According to r²SCAN, RuNiCu (P3m1) has a computed bandgap of 0.00 eV.
At the GGA-PBEsol level, TaWGe (P4/nmm, no. 129) shows a volume of 16.2 Å³/atom.
At the r²SCAN level, TaVGa (Imma) (-1% biaxial strain in the (100) plane) shows a length of lattice vector a of 4.988 Å, a b-axis lattice constant of 4.999 Å, a cell parameter along the c axis of 7.182 Å, a density of 11.19 g/cm³, a nearest-neighbor distance averaged over all atoms of 2.641 Å and a minimum first-shell distance around V of 2.494 Å.
According to optB88-vdW, InSbTeSSe (Pm, no. 6) has a mh* (harmonic average over directions) of 0.466 m₀ and an ω_max(Γ) of the simulation cell of 290.7 cm⁻¹.
According to GGA-PBEsol, Ba2AgCu2 (R-3m) (remark: without LO-TO splitting) has a highest-frequency Γ mode without LO–TO splitting of 188 cm⁻¹.
At the GGA-PBEsol level, Cd2Sn2As2BiSb (C2) (at 2 GPa) shows a volume of 30.1 Å³/atom.
According to r²SCAN, YNi2B2C (I4/mmm, no. 139) (+2.4% biaxial strain in the (100) plane, other dimensions held) has an electron-phonon coupling constant λ of 1.102 and an electron mean free path at 300 K of 2.865 nm.
At the GGA-PBEsol level, half-Heusler NbIrGe shows an isotropic Poisson ratio (VRH) of 0.330, a longitudinal acoustic velocity (polycrystalline average) of 5.284 km s⁻¹, a shear sound speed (polycrystalline) of 2.663 km s⁻¹ and a ΘD (elastic) of 341.8 K.